Formula & Case & Functional & Remark & min. C-H bond distance [angstrom] & Maximum C–H bond length [angstrom] & Length of the C–N bond [angstrom] & Height z (z = 0 at the top heavy atom of the adsorbate-free surface) [angstrom] \\
\hline
hydroxylated bixbyite In2O3(111), with 3.4 bridging OH per nm² & C atom (in C6H18N3Ti; bonded to 3 H and N; one of 6 alike) of the adsorbed product of the step O-H* + Ti(NMe2)4 → O-Ti(NMe2)3* + HNMe2, coverage 0.56 per nm² & r2SCAN+rVV10 & the product may have lower forms & 1.09 & 1.10 & 1.47 & 1.7 \\